First-principles data

* Ir3Rh (0001) surface in P63/mmc, 11.0 Å film: BLYP DOS within ~0.2 eV of EF 1.394 states/eV per atom